Calculations on trigonal WCo₂Cu (P3m1) with DFT (PBE) (remark: doubtful: it includes the strain energy of another functional's geometry) yield a formation energy of 0.29 eV atom⁻¹.
Calculations on InGa3Al4N8 (Pm) with DFT (PBEsol) yield a formation energy of -0.96 eV atom⁻¹.